Simulation summary

Compound & Space group & System & Functional & Remark & Result \\
\hline
beta-gallium sesquioxide & No. 12 & Ti$_\text{Ga}$–v$_\text{O}$ pair, on the Ga site with 6 O neighbours at a mean 2.00 Å and the O site with 4 Ga neighbours at a mean 2.01 Å, net spin 0 μB at charge +3 and 1 μB at charge +2 & HISS & one charge is never the lowest (negative U); the pair isn't bound at some charges; such values missed their lab check & reorganization energy in charge state +3, from the optimized geometry of charge state +2 1.18 eV; Huang–Rhys factor in charge state +3, starting from the geometry of charge state +2 21; effective harmonic phonon energy of the q = +3 potential energy curve in the +3/+2 configuration coordinate diagram 52 meV; reorganization energy in charge state +2, from the optimized geometry of charge state +3 1.23 eV; Huang–Rhys factor in charge state +2, starting from the geometry of charge state +3 22; effective harmonic phonon energy of the q = +2 potential energy curve in the +3/+2 configuration coordinate diagram 50 meV \\
zinc-blende gallium monophosphide & No. 216 & point defect Rh$_\text{Ga}$, net spin 0 μB at charge +2 and 1 μB at charge +1 & r2SCAN meta-GGA & one charge would lose its carrier to a band; such values missed their lab check & reorganization energy in charge state +2, from the optimized geometry of charge state +1 0.15 eV; Huang–Rhys factor in charge state +2, starting from the geometry of charge state +1 7.9; effective harmonic phonon energy of the q = +2 potential energy curve in the +2/+1 configuration coordinate diagram 17 meV; reorganization energy in charge state +1, from the optimized geometry of charge state +2 0.16 eV; Huang–Rhys factor in charge state +1, starting from the geometry of charge state +2 8.3; effective harmonic phonon energy of the q = +1 potential energy curve in the +2/+1 configuration coordinate diagram 18 meV \\